First-principles data

Cd2 Rb5 Tl11 (#38), after r2SCAN structural relaxation, unit cell with a < c < b / r2SCAN+SOC + Boltzmann transport with a constant mean free path (remark: the same calculation in r2SCAN missed its lab check; may not be converged; so anisotropic that a polycrystal's value can lie far from the mean) / normal Hall coefficient at 295 K (low field along a, negative for n-type conduction): 153 ×10⁻¹⁰ m³/C / 295 K ordinary Hall coeff. (low field, B along b, − for electrons, + for holes): 52.5 ×10⁻¹⁰ m³/C / ordinary Hall coefficient R_0 in the low-field limit (T = 295 K, H ∥ c, negative for electrons): 67.2 ×10⁻¹⁰ m³/C / directionally averaged low-field Hall coefficient R_0 at T = 295 K: 91.0 ×10⁻¹⁰ m³/C
B4 Nb3 (#71), crystal structure from r²SCAN, cell edges a, b, c in order of increasing length / LAK + Boltzmann transport with a constant relaxation time (remark: the same calculation in r2SCAN missed its lab check on Hall coefficients for a constant mean free path) / normal Hall coefficient at 295 K (low field along a, negative for n-type conduction): -3.21 ×10⁻¹⁰ m³/C / 295 K ordinary Hall coeff. (low field, B along b, − for electrons, + for holes): -0.282 ×10⁻¹⁰ m³/C / ordinary Hall coefficient R_0 in the low-field limit (T = 295 K, H ∥ c, negative for electrons): -1.38 ×10⁻¹⁰ m³/C / directionally averaged low-field Hall coefficient R_0 at T = 295 K: -1.63 ×10⁻¹⁰ m³/C
Ca1 In1 Pt1 (#62), DFT-r2SCAN optimised structure, b_0 < a_0 < c_0 / r2SCAN + Boltzmann transport with a constant mean free path (remark: this method missed its lab check; so anisotropic that a polycrystal's value can lie far from the mean) / normal Hall coefficient at 295 K (low field along a, negative for n-type conduction): 3.27 ×10⁻¹⁰ m³/C / 295 K ordinary Hall coeff. (low field, B along b, − for electrons, + for holes): -3.02 ×10⁻¹⁰ m³/C / ordinary Hall coefficient R_0 in the low-field limit (T = 295 K, H ∥ c, negative for electrons): 2.55 ×10⁻¹⁰ m³/C / directionally averaged low-field Hall coefficient R_0 at T = 295 K: 0.935 ×10⁻¹⁰ m³/C
La3 Pt4 (#148), r2SCAN-relaxed structure / PBEsol + Boltzmann transport with a constant relaxation time (remark: the same calculation in r2SCAN missed its lab check on Hall coefficients for a constant mean free path; the mean Hall coefficient's sign depends on the scattering that is assumed) / normal Hall coefficient at 295 K (low field along a, negative for n-type conduction): 1.81 ×10⁻¹⁰ m³/C / ordinary Hall coefficient R_0 in the low-field limit (T = 295 K, H ∥ c, negative for electrons): 10.7 ×10⁻¹⁰ m³/C / directionally averaged low-field Hall coefficient R_0 at T = 295 K: 4.76 ×10⁻¹⁰ m³/C
Zr3Cu4Si2 (P-62m), r2SCAN structure / r2SCAN+SOC + Boltzmann transport with a constant relaxation time (remark: the same calculation in r2SCAN missed its lab check on Hall coefficients for a constant mean free path; a component's sign depends on the scattering that is assumed) / normal Hall coefficient at 295 K (low field along a, negative for n-type conduction): -2.76 ×10⁻¹⁰ m³/C / ordinary Hall coefficient R_0 in the low-field limit (T = 295 K, H ∥ c, negative for electrons): 1.56 ×10⁻¹⁰ m³/C / directionally averaged low-field Hall coefficient R_0 at T = 295 K: -1.32 ×10⁻¹⁰ m³/C
LaTe3 (Cmcm), r2SCAN structure, axes a < c < b / r2SCAN + Boltzmann transport with a constant mean free path (remark: this method missed its lab check; without dispersion, so weakly bound layers or chains may lie too far apart; may not be converged; so anisotropic that a polycrystal's value can lie far from the mean; numerically unsure, as it hardly conducts in one direction) / normal Hall coefficient at 295 K (low field along a, negative for n-type conduction): -5.34 ×10⁻¹⁰ m³/C / 295 K ordinary Hall coeff. (low field, B along b, − for electrons, + for holes): 0.024 ×10⁻¹⁰ m³/C / ordinary Hall coefficient R_0 in the low-field limit (T = 295 K, H ∥ c, negative for electrons): -6.01 ×10⁻¹⁰ m³/C / directionally averaged low-field Hall coefficient R_0 at T = 295 K: -3.78 ×10⁻¹⁰ m³/C
YPd (Cmcm), axes a < c < b / r2SCAN + Boltzmann transport with electron-phonon scattering (remark: this method missed its lab check on Hall coefficients for a constant mean free path; so anisotropic that a polycrystal's value can lie far from the mean; the functionals disagree on the Hall coefficient's sign) / normal Hall coefficient at 295 K (low field along a, negative for n-type conduction): -0.752 ×10⁻¹⁰ m³/C / 295 K ordinary Hall coeff. (low field, B along b, − for electrons, + for holes): 0.426 ×10⁻¹⁰ m³/C / ordinary Hall coefficient R_0 in the low-field limit (T = 295 K, H ∥ c, negative for electrons): -1.05 ×10⁻¹⁰ m³/C / directionally averaged low-field Hall coefficient R_0 at T = 295 K: -0.458 ×10⁻¹⁰ m³/C / phonon-limited μ_H at 295 K (from directional averages): 3.0 cm²/(V s)
Ge1 Pd1 Ti1 (#62), DFT-r2SCAN optimised structure, b_0 < a_0 < c_0 / r2SCAN + Boltzmann transport with a constant relaxation time (remark: this method missed its lab check on Hall coefficients for a constant mean free path; its Fermi surface is small, so slight doping could change this greatly) / normal Hall coefficient at 295 K (low field along a, negative for n-type conduction): -25.4 ×10⁻¹⁰ m³/C / 295 K ordinary Hall coeff. (low field, B along b, − for electrons, + for holes): 68.2 ×10⁻¹⁰ m³/C / ordinary Hall coefficient R_0 in the low-field limit (T = 295 K, H ∥ c, negative for electrons): 33.8 ×10⁻¹⁰ m³/C / directionally averaged low-field Hall coefficient R_0 at T = 295 K: 25.5 ×10⁻¹⁰ m³/C
Pt1 Si1 Y1 (#62), DFT-r2SCAN optimised structure, b_0 < a_0 < c_0 / LAK + Boltzmann transport with a constant mean free path (remark: the same calculation in r2SCAN missed its lab check; a component's sign depends on the scattering that is assumed; so anisotropic that a polycrystal's value can lie far from the mean) / normal Hall coefficient at 295 K (low field along a, negative for n-type conduction): 4.82 ×10⁻¹⁰ m³/C / 295 K ordinary Hall coeff. (low field, B along b, − for electrons, + for holes): -1.73 ×10⁻¹⁰ m³/C / ordinary Hall coefficient R_0 in the low-field limit (T = 295 K, H ∥ c, negative for electrons): 3.16 ×10⁻¹⁰ m³/C / directionally averaged low-field Hall coefficient R_0 at T = 295 K: 2.08 ×10⁻¹⁰ m³/C
Al6 Fe1 (#63), DFT-r2SCAN optimised structure, b_0 < a_0 < c_0 / HSE06 + Boltzmann transport with a constant relaxation time (remark: the same calculation in r2SCAN missed its lab check on Hall coefficients for a constant mean free path; a component's sign depends on the scattering that is assumed; so anisotropic that a polycrystal's value can lie far from the mean) / normal Hall coefficient at 295 K (low field along a, negative for n-type conduction): -0.556 ×10⁻¹⁰ m³/C / 295 K ordinary Hall coeff. (low field, B along b, − for electrons, + for holes): 4.36 ×10⁻¹⁰ m³/C / ordinary Hall coefficient R_0 in the low-field limit (T = 295 K, H ∥ c, negative for electrons): 20.2 ×10⁻¹⁰ m³/C / directionally averaged low-field Hall coefficient R_0 at T = 295 K: 8.01 ×10⁻¹⁰ m³/C